With DFT-r2SCAN, we obtain for C trapped at a vacancy of O in RuO2 in P42/mnm (C next to 3 Ru) (remark: run without spin, though r2SCAN would give the crystal moments) a shortest C-Ru interatomic distance of 1.82 Å and a d(C–V_O) with the vacancy at the nearest ideal O site of 0.12 Å.